crystal & space group & system & method & remark & result \\
\hline
HCOO adsorbed on Mo(110) precovered with 2.3 acac per nm² & - & 1.75 nm² cell, acac: acetylacetonate & optB88-vdW//rev-vdW-DF2 & the same calculation in rev-vdW-DF2 missed its lab check on clean surfaces; the layer has a lower arrangement that the search missed & formation energy relative to H₂O(g), CH₄(g) and H₂(g) 0.30 eV \\
diamond cubic Si & Fd-3m & Tc on Si's site, net spin 1 μB at charge 0 and 0 μB at charge -1 & HISS & such values missed their lab check & vertical optical emission energy, conduction band to defect, charge 0 before capture 0.56 eV; optical ionization energy (vertical) for electron detrapping from charge -1 0.71 eV; classical (Franck-Condon) emission energy for radiative hole capture at charge -1 0.71 eV; vertical valence-band-to-defect transition energy, initial charge 0 0.86 eV \\
bare monoclinic ZrO2(-111) & - & O atom (bonded to C; one of 3 alike) of intact adsorbed dicobalt hexacarbonyl tert-butylacetylene, coverage 0.75 per nm² & r2SCAN ΔSCF on r2SCAN+rVV10 geometries & not checked against measurements; at best metastable, as a reacted form is lower & initial-state part of the O 1s shift (relative to O bonded to C in gaseous CCTBA) -0.28 eV \\
amorphous In2O3 & - & O atom (bonded to 3 In; 3.92 Å from the defect) at an O vacancy (charge 0; the missing O was bonded to 4 In; nearest metals In at 2.0 Å, In at 2.2 Å, In at 2.5 Å, In at 2.5 Å and In at 3.4 Å) & r2SCAN meta-GGA & such values missed their lab check; a learned potential made the glass; it may ionize in a larger cell & ¹⁷O C_Q 5.05 MHz; EFG asymmetry parameter η 0.35 \\
cubic SrTiO3 (Pm-3m) with Si on 6.25% of the Ti sites (1.0×10²¹ cm⁻³) & - & periodic array of neutral dopants, at the undoped r2SCAN lattice, no spin-orbit coupling & r2SCAN meta-GGA & not checked against measurements & zone-folding-corrected conduction-band group velocity relative to the undoped band's, at the Fermi level that one electron per dopant would give 0.97; unfolded conduction band (CB) weight at the Fermi level for an electron density equal to the dopant density 84 %; relative Si weight in conduction-band states at the one-electron-per-dopant filling level 0.1 %; fraction of the conduction band on the replaced host atom prior to doping, at the filling level for one electron per dopant 6.1 % \\
single Ga interstitial in silicon-rich amorphous SiN:H with 13% H content & - & q = +1, mean over supercells & PBEsol on r2SCAN geometries & not checked against measurements; the glass is a bond-switching model & Em (10 Å, from lowest-energy site) 1.55 eV \\
CH2CH adsorbed on Al/Rh-terminated RhAl(110) precovered with 15.8 Al per nm² & - & 1.01 nm² cell & rev-vdW-DF2 & this method missed its lab check on clean surfaces; the surface itself rearranges & ΔE_form (ref. CH₄(g) and H₂(g)) 2.16 eV; weakening of adsorption relative to the clean surface (positive if weaker) 0.14 eV \\
Ge & - & Si–S complex (SiGe–SGe), at the measured lattice, charge +1, spin 1/2, about Cs symmetry, nucleus: Si with 1 S at 2.26 Å and 3 Ge at 2.39 to 2.43 Å, part of the defect, 4.2 Å from the atom with the most spin & HSE06 hybrid DFT & - & atomic spin population (Voronoi partitioning) 0.013 electrons; local p-channel spin population (PAW-sphere projection) 0.003 electrons; d-orbital spin population in the atom's PAW sphere 0.001 electrons \\
H at an interstitial site in amorphous In-Ge oxide (In:Ge = 5:1 at. ratio) & - & averaged over O sites with 1 In + 2 Ge neighbours & r2SCAN meta-GGA & a learned potential made the glass; not checked against measurements & E − ⟨E⟩ over O sites at q = +1 0.50 eV \\
aqueous Si-N bond scission in Si(NHSiH₃)₂(NH₂)-NH₂ (a cluster representing silicon nitride) by H₃PO₄ in the presence of H₃O⁺ & - & associative route in 1 M pre-associated etchant with 3 extra explicit solvent waters & r2SCAN-D4/SMD//B3LYP-D4 & this method missed its lab check; the change with temperature is unreliable; ωB97M-V's Si-N barriers are far below those from measured etch rates & log10 of the pseudo-first-order Eyring rate constant per bond in s⁻¹ at 80 °C and 1 mol/L preassociated etchant 9.1; log10 of the pseudo-first-order Eyring rate constant per bond in s⁻¹ at 160 °C and 1 mol/L preassociated etchant 10.0 \\
ScAl & Pm-3m & Mn migration by the vacancy mechanism, on Sc's site, paired with a vacancy of Sc, rich limits set by the pure elements or spontaneous vacancies, ignoring other compounds & optB86b-vdW on r2SCAN geometries & the same calculation in r2SCAN missed its lab check; the whole cell distorts, so it may depend on the cell's size; an upper bound; diffusion in real samples may be far faster & activation energy of diffusion with equilibrium vacancies, Sc-rich 2.62 eV; activation energy of diffusion with equilibrium vacancies, Al-rich 1.67 eV \\
Cu & Fm-3m & Ta-S pair (Ta on Cu's site and S on Cu's site), 108-site supercell & RPBE on rescaled r2SCAN geometries & not checked against measurements; the interaction reaches far, so further shells and periodic images may matter; only an order of magnitude, with no vibrational entropy & log₁₀ K_pair at 100 °C (dilute-limit equilibrium ratio of pair concentration to the product of isolated-solute concentrations, all per host atom) 5.0; log₁₀ K_pair at 400 °C (dilute-limit equilibrium ratio of pair concentration to the product of isolated-solute concentrations, all per host atom) 3.3 \\
initially bare rutile GeO₂(110) surface at HBr coverage of 2.8 nm⁻² & - & 1.07 nm² surface cell & HSE06//r2SCAN+rVV10 & sensitive to the slab's thickness & valence band maximum of the slab's upper half relative to vacuum -8.35 eV; lowest empty level of the top half of the slab, measured from vacuum -4.60 eV \\
amorphous Si3N4 with 4.3 F and 4.3 NH per nm² & - & surface Si atom (bonded to 3 N, and to F of the adsorbate; 2.1 Å below the adsorbate-free surface's top heavy atom) beside reacted WF6 (split into F5W (on N) and F (on Si)), coverage 0.86 per nm² & r2SCAN ΔSCF on r2SCAN+rVV10 geometries & its lab check passed, but had no case like this; one small patch, and a learned potential made the glass; the surface is metastable, as it has a lower form; other products may be lower & EB(Si 2p3/2) (adsorbate-free surface E_vac = 0, calibrated to one experimental line) 107.23 eV; XPS chemical shift of Si 2p3/2 from the substrate component 0.22 eV; Si 2p3/2 initial-state shift vs. the substrate line -0.11 eV; final-state contribution to the Si 2p3/2 core-level shift relative to the substrate peak 0.33 eV \\
OH-terminated α-cristobalite SiO₂(101), 4.9 single SiOH/nm² & - & reaction O-WCl4* + H2S → O-WCl3(SH)* + HCl (co-reactant's ligand exchange; following O-H* + WCl5 → O-WCl4* + HCl; the grafted W is bonded to one O and one OH of the surface), 1.63 nm² surface cell & r2SCAN+rVV10 & not checked against measurements & adsorption energy before reaction (negative if bound) -0.87 eV; energy of reaction between isolated reactants and isolated products 0.07 eV; E_rxn at the most stable site found (separated products vs. separated reactants) -0.07 eV; ΔE_rxn from the separated reactants to the adsorbed products, prior to desorption -0.13 eV; desorption energy E_des (gaseous product) 0.20 eV \\
the gas-phase ligand exchange Rh(CH2CHCH2)3 + GeH4 → RhH(CH2CHCH2)2 + GeH3CH2CHCH2 & - & - & ωB97M-V//ωB97X-D3(BJ) & not checked against measurements & ΔH_rxn at 298 K 36.3 kJ mol⁻¹; reaction free energy ΔG at 100 °C and 1 bar 13.8 kJ mol⁻¹; reaction free energy ΔG at 200 °C and 1 bar 8.1 kJ mol⁻¹; reaction free energy ΔG at 300 °C and 1 bar 2.4 kJ mol⁻¹; reaction free energy ΔG at 400 °C and 1 bar -3.1 kJ mol⁻¹ \\
monoclinic HfO2 & P21/c & Se on O's site, charge +3, spin 1/2, on the O site with 3 Hf at a mean 2.08 Å, about C1 symmetry, nucleus: O with 4 Hf at 2.15 to 2.32 Å, 2.94 Å from the atom with the most spin & r2SCAN on HSE06 geometries & this charge is never the stable one; in a test radical the isotropic part was over 25% off the all-electron value & ¹⁷O isotropic hyperfine coupling constant -4.65 MHz; ¹⁷O dipolar hyperfine coupling T (A∥ = a_iso + 2T) -2.66 MHz \\
amorphous oxide of In and Zn in the atomic ratio 2:1 & - & In atom (bonded to 5 O; 3.75 Å from the defect) at an O vacancy holding one H (charge +1; as H on metal; the missing O was bonded to 3 In and 1 Zn; nearest metals In at 1.9 Å, In at 2.3 Å, In at 2.3 Å, Zn at 2.7 Å and In at 3.3 Å) & HSE06 on r2SCAN geometries & such values missed their lab check, which had only other elements; a learned potential made the glass & ¹¹⁵In quadrupole coupling C_Q (eQV_zz/h) 183 MHz \\
GaN & - & Pt at the Ga position (PtGa), charge +2, spin 1/2, about Cs symmetry, nucleus: N with 4 Ga at 1.92 to 1.96 Å, 4.91 Å from the atom with the most spin, mean of 2 alike & r2SCAN on HSE06 geometries & in a test radical the isotropic part was over 25% off the all-electron value & isotropic ¹⁴N hfcc 4.59 MHz; nitrogen-14 anisotropic hyperfine parameter (A∥ − a)/2 1.49 MHz \\
adsorbed SiH₂(CH₃)₂ on W(110) & - & - & RPBE//rev-vdW-DF2 & the same calculation in rev-vdW-DF2 missed its lab check & energy of adsorption (negative = exothermic) -1.39 eV; formation energy relative to CH₄(g), SiH₄(g) and H₂(g) -0.74 eV \\
gas-phase oxidative-addition pathway from PtCl₂(CO)₂ + H₂S to PtH(SH)Cl₂(CO)₂ & - & - & ωB97X-D3(BJ) & - & entropy of reaction at 298 K and 1 bar -136.3 J/(mol K); vibrational zero-point term in ΔrH 7.1 kJ mol⁻¹ \\
an extra Ag atom in amorphous SiOCN with 11% H & - & charge +1, Fermi level at mid-gap, mean over cells' lowest sites & PBEsol on r2SCAN geometries & not checked against measurements; the glass is a bond-switching model & solution energy referenced to bulk Ag 2.19 eV; E_sol (ref. free Ag atom) -0.89 eV \\
gas-phase oxidative addition Rh(hfac)(CO)₂ + HI -> RhH(hfac)I(CO)₂ (hfac = hexafluoroacetylacetonate) & - & hfac: hexafluoroacetylacetonate & ωB97M-V//ωB97X-D3(BJ) & this method missed its lab check on transition metals' reaction enthalpies & ΔH_rxn at 298 K -16.7 kJ mol⁻¹; reaction free energy ΔG at 100 °C and 1 bar 38.8 kJ mol⁻¹; reaction free energy ΔG at 200 °C and 1 bar 54.2 kJ mol⁻¹; reaction free energy ΔG at 300 °C and 1 bar 69.7 kJ mol⁻¹; reaction free energy ΔG at 400 °C and 1 bar 85.1 kJ mol⁻¹ \\
SiC & F4̄3m, #216 & As on Si's site at the C core of the 90° Shockley partial, Burgers vector 1/6⟨112⟩, line along ⟨110⟩, glide plane (111), core structure: glide set, with the double-period reconstruction, one defect per 12.3 Å of line & HSE06 on r2SCAN geometries & the same calculation in r2SCAN missed its lab check in Si & dislocation binding energy of the defect with charge +1, positive if attractive 0.25 eV \\